Computed values

| compound | space group | theory | formation energy [eV/atom] |
|---|---|---|---|
| C12H10Cl2ZnN2O4 | P-1, No. 2 | HSE06+D3(BJ) | -0.43 |